Simulation summary

With r²SCAN+D4, we obtain for ZrNCl in P4/nmm a net magnetization of 0.00 Bohr magnetons per atom. Calculations on VWSi₄ in F222 with r2SCAN meta-GGA (remark: the magnetic order is undecided) yield a net magnetization of 0.13 Bohr magnetons per atom.